First-principles data

crystal & space group & method & volume [Å³/atom] \\
\hline
tetragonal Sc$_{2}$Zn & I4/mmm, #139 & GGA-PBEsol & 20 \\